DFT results

## Pd5TlSi (space group P4/mmm)
r2SCAN results
volume per atom: 16.0 Å3/atom